Calculated properties

| formula | space group | case | functional | remark | result | experiment |
|---|---|---|---|---|---|---|
| CuPt-ordered In0.5Ga0.5P | R3m | (11-20) surface, 8.1 Å film | MACE-MPA-0 (machine-learned potential) | - | surface energy 0.56 J/m² | - |
| monoclinic Bi1 Ge2 Sb1 Te5 | Cm | - | PET-MAD-S 1.6 (machine-learned potential) | - | lowest optical phonon at the zone centre (negative if imaginary) -89.01 cm⁻¹ | - |
| tetragonal Ni1 Ru1 Si2 Zr1 | I-4m2 | neutral Ru vacancy, 25-atom cell | PBE | - | density of states within about 0.4 eV of the Fermi level 0.493 states/eV per atom | - |
| half-Heusler ScPdSb | - | (110) surface, 4.4 Å film | PBEsol | - | ionization potential 4.04 eV | - |
| Zr3VC4 | Pm-3m | Sc substituting for V, 1 in 4 | PBEsol | - | substitution energy -1.94 eV | - |
| rhombohedral Ga1 In1 O4 Zn1 | R3m | substitutional Cd on the Ga site, 1 in 4 | SevenNet-l3i5+D3(BJ) (machine-learned potential) | - | substitution energy 3.55 eV | - |
| cubic ordered Ta0.5Nb0.5Co2 | F-43m | substitutional Hf on the Ta site, 1 in 4 | PBEsol | - | lattice constant a 6.671 Å; mean distance from the doped site to its 16 nearest neighbours 2.822 Å; change in volume per atom 0.820 % | - |
| tetragonal Co1 Mn2 Ni1 | P4/mmm | (110) surface, 8.1 Å film | PBEsol | - | density of states within about 0.2 eV of the Fermi level 1.179 states/eV per atom; spin polarisation near the Fermi level 36.06 %; largest spin moment on one atom 3.277 μB | - |
| HfNbO4 | P21/c | (001) surface, 10.6 Å film | PBE | - | electron affinity 3.55 eV | - |
| orthorhombic ordered W0.25Mo0.75Te2 | Pmm2 | - | r2SCAN | doubtful | hole mass (harmonic mean over directions) 1.371 m_e | - |
| tetragonal O6 Ru1 Sn1 Sr2 | I4/m | - | SevenNet-0 (machine-learned potential) | not the ground state; doubtful: the cell and its end members may not have kept one structure | energy of mixing from SrRuO3 and SrSnO3 in the I4/mcm structure 43.71 meV/atom | - |
| orthorhombic Co1 Mn1 Ni1 Pd1 | Pmm2 | (110) surface, 8.5 Å film | PBE | - | net moment 1.63 μB per atom | - |
| monoclinic Nb1 O10 Ta2 V1 | Pm | - | PBEsol | - | volume 11.8 Å³ per atom | - |
| InGaSb2 | P3m1 | Se substituting for Sb (next to 3 Ga and 1 In), 5.56% Se | PBEsol | - | lattice constant a 4.461 Å; lattice constant c 7.313 Å; mean distance from the doped site to its 4 nearest neighbours 2.695 Å; change in volume per atom -0.206 % | - |
| tetragonal Al3 Ru1 Ti2 | I-4m2 | substitutional Ge on the Al site (next to 6 Al and 6 Ti), 16.7% Ge | PBEsol | - | density of states within about 0.4 eV of the Fermi level 0.564 states/eV per atom | - |
| rhombohedral Cd1 Pb1 S1 Se1 | R3m | neutral S-on-Pb antisite defect, 28-atom cell, from the pure elements | PBEsol | - | defect formation energy 2.05 eV | - |
| Ti3Ag | Pm-3m | (111) surface, 7.0 Å film | SevenNet-l3i5 (machine-learned potential) | - | surface energy 1.04 J/m² | - |
| cubic Al3 Co1 | Pm-3m | substitutional Si on the Al site, 1 in 24 | revPBE | - | density of states within about 0.4 eV of the Fermi level 0.407 states/eV per atom | - |
| monoclinic Mo1 S1 Te1 | Cm | 2D sheet, 2 layers | rVV10 | doubtful | ionization potential 5.48 eV | - |
| hexagonal close-packed Li | - | (0001) surface, 15.0 Å film | PBEsol | - | density of states within about 0.2 eV of the Fermi level 0.515 states/eV per atom | - |
| wurtzite BN | - | (10-10) surface, 8.9 Å film | HSE06@PBE | - | electron affinity 1.98 eV | BN (cubic, F-43m): electron affinity = -0.3 eV |
| monoclinic Cl1 Hg2 P3 | C2/c | (001) surface, 7.5 Å film | PBEsol | - | ionization potential 5.29 eV | - |
| Bi2 Mn1 Te4 | - | neutral Bi-on-Mn antisite defect in a sheet, 28-atom cell | PBE | doubtful: the moment doesn't fit the electron count, so bands are partly filled on this k-mesh | calculated widest gap near the Fermi level 0.504 eV; calculated gap between filled and empty levels 0.000 eV | - |
| orthorhombic Ge1 Si1 Zr1 | F222 | - | LDA | - | density of states within about 0.4 eV of the Fermi level 0.327 states/eV per atom | - |
| CoNi2Si6 | P-3m1 | neutral Co-on-Si antisite (next to 4 Ni), 36-atom cell | PBE | - | spin polarisation near the Fermi level -14.57 %; net spin moment of the cell 1.158 μB; largest spin moment on one atom 0.953 μB | - |
| rhombohedral Ge1 Si13 | R3m | neutral Si vacancy (site 3 of 13), 42-atom cell | PBE0 | doubtful: the run may have ended in a false, metastable or unconverged electronic or spin state | calculated gap between filled and empty levels 0.000 eV; net spin moment of the cell 0.500 μB; largest spin moment on one atom 0.122 μB | - |
| monoclinic Ge1 O2 | C2/m | (001) surface, 12.8 Å film | PBE | - | surface energy 0.32 J/m² | - |
| monoclinic C7 Ge2 Si3 | Cm | - | r2SCAN | - | volume 11.3 Å³ per atom | - |
| hexagonal Se4 Ti1 W1 | P-6m2 | - | rev-vdW-DF2 | - | density of states within about 0.4 eV of the Fermi level 0.310 states/eV per atom | - |
| rhombohedral C1 In2 N1 | R-3m | (11-20) surface, 8.4 Å film | PET-OMAD-S (machine-learned potential) | - | surface energy 1.32 J/m² | - |
| orthorhombic C3 Hf3 N2 Nb1 Zr1 | Imm2 | - | r2SCAN | - | mean distance from Zr to its 6 nearest neighbours 2.305 Å | - |
| trigonal ordered W0.5Mo0.5N | P3m1 | (11-20) surface, 7.2 Å film | r2SCAN | - | density of states within about 0.2 eV of the Fermi level 0.402 states/eV per atom | - |